1. S substituting for Si at the coincidence interface of C54 TiSi2(001) with Ta-terminated WC-type TaN(0001), one solute atom per 1.38 nm², matched at 7:19 surface cells, rotated by 4.2°, TaN strained by -1.2% and -1.8%, with a the shortest axis and c the longest: r2SCAN (remark: this method missed its lab check; an idealized interface, with no sites tried inside the TaN; the host has moments that may be an artifact; the conductor would break within itself first) Rice-Wang strengthening energy per solute atom (positive = strengthening, negative = embrittling), solute remaining on the TaN surface -1.89 eV, solute effect on work of separation, ΔW_sep per unit area, solute on the TaN cleavage surface -0.22 J/m²
2. Mn at the coincidence interface of Mo(001) with TiN(001), one solute atom per 0.79 nm², matched at 8:9 surface cells, rotated by 45°, TiN strained by -0.7% and -0.7%: r2SCAN (remark: this method missed its lab check; an idealized interface, with no sites tried inside the TiN) Rice-Wang strengthening energy per solute atom (positive = strengthening, negative = embrittling), solute remaining on the TiN surface 2.79 eV, solute effect on work of separation, ΔW_sep per unit area, solute on the TiN cleavage surface 0.56 J/m²
3. interstitial N at the coincidence interface of Al-terminated θ-CuAl2(001) with two sheets of graphene, one solute atom per 1.08 nm², matched at 3:20 surface cells, rotated by 15°, graphene strained by 3.5% and -0.4%: r²SCAN+rVV10 (remark: the same calculation in r2SCAN missed its lab check; an idealized interface, with no sites tried inside the graphene; may not be fully relaxed) Rice-Wang strengthening energy per solute atom (positive = strengthening, negative = embrittling), solute remaining on the CuAl2 surface -0.14 eV, solute effect on work of separation, ΔW_sep per unit area, solute on the CuAl2 cleavage surface -0.02 J/m²
4. Mo substituting for Ni at the (110) twin boundary in MnP-type NiSi, one solute atom per 0.68 nm²: RPBE (remark: not checked against measurements; the fracture surfaces are metastable) Rice-Wang embrittlement energy per solute atom, signed negative for embrittlers and positive for cohesion enhancers, solute at its lowest-energy site on either fracture surface 0.17 eV
5. Mg segregated at the Σ5 (310)[001] symmetric tilt grain boundary in bcc Mo, areal solute density 1/0.78 nm⁻²: RPBE (remark: only its sign in r2SCAN was checked against measurements) Rice-Wang embrittlement energy per solute atom, signed negative for embrittlers and positive for cohesion enhancers, solute at its lowest-energy site on either fracture surface -1.75 eV
6. Ni→Rh substitution (Ni in place of Rh) at the Σ3 (111)[1-10] symmetric tilt GB in CsCl-structure RhAl, areal solute density 1/0.61 nm⁻²: r2SCAN (remark: not checked against measurements; the fracture surfaces are metastable) Rice-Wang embrittlement energy per solute atom, signed negative for embrittlers and positive for cohesion enhancers, solute at its lowest-energy site on either fracture surface -0.54 eV, areal change in separation energy caused by the solute, for the most favorable site on either fracture surface -0.14 J/m², surface binding energy of the solute with respect to a substitutional site in bulk RhAl, most stable site on either fracture surface, negative for binding -0.74 eV
7. Si-site C at the commensurate tetragonal WSi2(110)/TiN(111) heterointerface, Ti-terminated on the TiN side, one impurity atom per 0.71 nm², near-coincidence match of 4:9 surface cells, in-plane rotation 0.2°, misfit accommodated by straining TiN 1.2% and 0.4%: r2SCAN (remark: this method missed its lab check; an idealized interface, with no sites tried inside the TiN; the conductor would break within itself first) Rice-Wang strengthening energy per solute atom (positive = strengthening, negative = embrittling), solute remaining on the TiN surface -0.46 eV, solute effect on work of separation, ΔW_sep per unit area, solute on the TiN cleavage surface -0.10 J/m²
8. Mg at the Ru(0001)/β-Si3N4(0001) coincidence interface, one impurity atom per 1.58 nm², near-coincidence match of 25:3 surface cells, in-plane rotation 30°, misfit accommodated by straining Si3N4 2.6% and 2.6%: PBEsol (remark: the same calculation in r2SCAN missed its lab check; an idealized interface, with no sites tried inside the Si3N4; includes a transfer of charge that parted faces wouldn't have) Rice-Wang strengthening energy per solute atom (positive = strengthening, negative = embrittling), solute remaining on the Si3N4 surface 0.02 eV
9. Cu(111)/Si-terminated 3C-SiC(111) coincidence interface containing In, one impurity atom per 0.72 nm², near-coincidence match of 13:9 surface cells, in-plane rotation 13.9°, misfit accommodated by straining SiC -1.4% and -1.4%: PBEsol (remark: the same calculation in r2SCAN missed its lab check; an idealized interface, with no sites tried inside the SiC; the conductor would break within itself first) Δ(2γ_int) per solute atom in the Rice-Wang model, solute on the Cu fracture surface (negative = embrittling) -1.14 eV
10. As substituting for Si at the (101) twin boundary in C54 TiSi2, one solute atom per 0.80 nm², with a the shortest axis and c the longest: r2SCAN (remark: not checked against measurements; the host has moments that may be an artifact) Rice-Wang embrittlement energy per solute atom, signed negative for embrittlers and positive for cohesion enhancers, solute at its lowest-energy site on either fracture surface -1.13 eV, areal change in separation energy caused by the solute, for the most favorable site on either fracture surface -0.23 J/m², surface binding energy of the solute with respect to a substitutional site in bulk TiSi2, most stable site on either fracture surface, negative for binding -0.94 eV
11. Si solute atom at the Σ3 (111) symmetric tilt grain boundary about [1-10] in fcc Al, areal solute density 1/0.83 nm⁻²: PBEsol (remark: only its sign in r2SCAN was checked against measurements) Rice-Wang embrittlement energy per solute atom, signed negative for embrittlers and positive for cohesion enhancers, solute at its lowest-energy site on either fracture surface -0.04 eV
12. Cu at the coincidence boundary between Ru (0001) and hexagonal wurtzite AlN (000-1) terminated by N, one impurity atom per 0.76 nm², near-coincidence match of 4:3 surface cells, in-plane rotation 30°, misfit accommodated by straining AlN 0.5% and 0.5%: PBEsol (remark: the same calculation in r2SCAN missed its lab check; an idealized interface, with no sites tried inside the AlN) Δ(2γ_int) per solute atom in the Rice-Wang model, solute on the Ru fracture surface (negative = embrittling) -0.30 eV